Compound  Space group  Method  Result
SrYF5  C2/c  DFT-r2SCAN  n-type DOS effective mass 1.2 m0; Nc at 300 K 3.1e+19 cm^-3; energy of the next conduction band above the lowest one 0.25 eV; effective mass of holes 4.3 m0; density of states effective mass of holes 3.9 m0; NV (300 K) 2e+20 cm^-3
Sr2RhPt3In4  P-4m2  DFT-r2SCAN  orbital-resolved DOS at EF for Sr 4d (eV⁻¹ per Sr atom) 0.33; orbital-resolved DOS at EF for Rh 4d (eV⁻¹ per Rh atom) 0.36; orbital-resolved DOS at EF for Pt 5d (eV⁻¹ per Pt atom) 0.20; orbital-resolved DOS at EF for In 5s (eV⁻¹ per In atom) 0.069; orbital-resolved DOS at EF for In 5p (eV⁻¹ per In atom) 0.44
Ag5VS4Br2  Amm2  DFT-r2SCAN  Br 4p electron count per atom (filled states) 5.6; occupied Br 4p band centre relative to the VBM -2.51 eV
Li4BeN2  R-3m  DFT-r2SCAN  nearest-neighbour bond length d(Be–N) 1.53 angstrom; nearest-neighbour bond length d(Li–N) 2.02 angstrom